Simulation summary

individual CH4 molecule on an unsupported, one-atom-thick h-BN membrane perforated by removing one six-atom ring, with each of the 6 rim atoms bonded to one hydrogen atom, at the top of the permeation barrier
functional: r²SCAN+rVV10
longest C-H bond length in the molecule: 1.085 Å
widening of the opening (mean in-plane move of the nearest atoms away from the guest): 0.20 Å
largest displacement of an atom of the sheet: 1.70 Å
deformation energy of the sheet: 1.11 eV
net spin moment: 0.00 μB